Simulation summary

K2ZnMnCl6 (R-3) / DFT-HSE06 / calculated Eg (direct) 3.80 eV
KTl4I5 (Immm) / DFT-HSE06 / calculated energy band gap 2.92 eV
TlZnMoF6 (Imma) / r²SCAN+U / maximum integrated spin magnetization within an atomic sphere 1.74 Bohr magnetons / average spin splitting within 1 eV below the valence band maximum 0.017 eV / average spin splitting in the lowest 1 eV of unoccupied states 0.002 eV / total energy of the lowest non-AM ordering minus that of the lowest AM ordering -0.1 meV per magnetic atom
Rb2PbSbH (P21/m) / r²SCAN+rVV10 / cell volume per atom 38.7 A^3/atom
cubic thallium iodide / r²SCAN+rVV10 / 6s orbital population per Tl atom (occupied states) 1.9 / Tl 6s-band center vs. VBM (occupied states) -4.20 eV / 6p orbital population per Tl atom (occupied states) 0.9 / 5p orbital population per I atom (occupied states) 5.2 / I 5p-band center vs. VBM (occupied states) -1.34 eV
Ba2Zn3In4Sn (P-4m2) / DFT-r2SCAN / unscreened Drude plasma energy 4.14 eV / lowest principal unscreened plasma frequency 2.68 eV / lowest-energy plasmon 10.71 eV / −ε1/ε2 at 633 nm 0.07 / solar absorptance αs (opaque) 39 % / daylight transmittance of a 10 nm film 20 %
V6AlP (Pm-3) / DFT-r2SCAN / on-site magnetic moment m_V 0.14 Bohr magnetons
LaCu2Ag (R-3m) / DFT-r2SCAN / 4d orbital population per Ag atom (occupied states) 9.8 / barycentre of the filled part of the Ag 4d band referenced to the Fermi energy -5.23 eV
Sr3In11 (Immm) / DFT-r2SCAN / ωp 4.26 eV / r.m.s. Fermi speed 7.39 ×10⁵ m/s / figure of merit ρ0λ 21.7 ×10⁻¹⁶ Ω m² / minimum plasma energy ħω_p 3.95 eV / maximum Drude plasma frequency 4.43 eV / ρ × λ (best axis) 19.4 ×10⁻¹⁶ Ω m²
ordered Ga0.75Al0.25Se (P63mc) / r²SCAN + SOC / hole-band spin splitting 0.00 meV / energy separation of the spin-split conduction bands 0.00 meV / spin-splitting strength α in the conduction band 0.07 eV Å
PdSnSb (P21/c) / DFT-r2SCAN / C44 66.6 GPa / C55 58.6 GPa / C66 17.3 GPa / C15 3.9 GPa / C25 -1.0 GPa / C35 -2.6 GPa
La3Ni2In3 (C2/m) / DFT-r2SCAN / La 5d contribution to N(EF) in states per eV per La atom 0.74 / La 4f contribution to N(EF) in states per eV per La atom 0.068 / Ni 3d contribution to N(EF) in states per eV per Ni atom 0.44 / In 5s contribution to N(EF) in states per eV per In atom 0.028 / In 5p contribution to N(EF) in states per eV per In atom 0.35
SrPt2SbAs (P4/nmm) / DFT-r2SCAN / real part of the dielectric constant at a wavelength of 633 nm -5.5 / imaginary part of the dielectric function at 633 nm 11
Cs2BH4 (P21/m) / r²SCAN+rVV10 / solar absorptance αs (opaque) 72 % / daylight transmittance of a 10 nm film 96 % / energy width ΔE of the hyperbolic window 0.97 eV / average interband dielectric loss factor ε″ over the 800–2500 nm band 1.3
Bi4Cu4S9 (Pnma) / DFT-r2SCAN / 6s orbital population per Bi atom (occupied states) 1.9 / Bi 6s-band center vs. VBM (occupied states) -10.75 eV / 6p orbital population per Bi atom (occupied states) 2.2 / 3d orbital population per Cu atom (occupied states) 9.7 / Cu 3d-band center vs. VBM (occupied states) -2.01 eV / 3p orbital population per S atom (occupied states) 4.7
Ca3Ni6P5 (Pmmn) / DFT-r2SCAN / shortest Ni–P bond length 2.21 Å / shortest Ca–P bond length 2.84 Å
TlMn3S6 (P-3m1) / r²SCAN+rVV10 / density of states at the Fermi energy 0.28 per eV per atom
ScHf4In (Cmmm) / DFT-r2SCAN / Fermi-level density of states g(EF) in the presence of SOC 0.86 per eV per atom
La3IrIn3Si2 (P-62m) / DFT-r2SCAN / unscreened Drude plasma energy 2.41 eV / lowest principal unscreened plasma frequency 2.05 eV / lowest-energy plasmon 13.05 eV / solar absorptance αs (opaque) 49 % / daylight transmittance of a 10 nm film 21 % / energy width ΔE of the hyperbolic window 0.00 eV
Rb2BaCaBr6 (P21/c) / r²SCAN+rVV10 / shortest Ca–Br bond length 2.87 Å / shortest Ba–Br bond length 3.16 Å / shortest Rb–Br bond length 3.40 Å
Sr2Ir2In (Immm) / DFT-r2SCAN / formation energy per atom -0.43 eV/atom
Zr2CrPt9 (P4/mmm) / DFT-r2SCAN / C11 331 GPa / C12 188 GPa / C13 186 GPa / C33 333 GPa / C44 120 GPa / C66 125 GPa
MgGa2S4 (magnesium thiogallate) (C2/c) / DFT-r2SCAN / bulk modulus B 46 GPa
SrNiPdIn5 (Imm2) / DFT-r2SCAN / real part of the dielectric constant at a wavelength of 633 nm -8.0 / imaginary part of the dielectric function at 633 nm 21